Calculated properties

a 4-atom Zn cluster on monolayer WS2, lowest form found, unreacted with the surface by rev-vdW-DF2 (remark: the same calculation in r2SCAN+rVV10 missed its lab check) → binding energy per atom against isolated adatoms (positive if bound) 0.15 eV, energy to detach one atom as an isolated adatom 0.24 eV, energy per atom relative to the bulk metal 0.81 eV, binding energy per atom against free atoms (positive if bound) 0.30 eV, energy to split into adsorbed clusters of 2 and 2 atoms 0.43 eV